First-principles data

intermediate in the gas-phase ligand metathesis GaF₃ + SnCl₄ → GaClF₂ + SnCl₃F, in the singlet state, with the new bonds and those yet to be cleaved by ωB97X-D3(BJ) -> Sn–F distance (bond formed in the reaction) 2.21 Å, Sn-F Mayer bond order (bond formed by the reaction) 0.33